Simulation summary

crystal  case  theory  Si-Ge Wiberg bond order (bond to the leaving group)  intrinsic atomic orbital charge on the central Si [e]  intrinsic atomic orbital charge on the leaving Ge [e]  Si-F Wiberg bond order (new bond)
second intermediate in the aqueous cleavage of the Si-Ge bond of Si(OH)-Ge at a corner of a ten-atom cage cut from silicon and capped with H, as on a (111) face, with Si elsewhere (a cluster model of SiGe) by HF2⁻  3 further explicit waters, etchant at 1 mol/L, associative path; at this point: with the bond broken and a new group on the center  ωB97M-V/SMD//B3LYP-D4  0.18  1.06  -0.34  0.53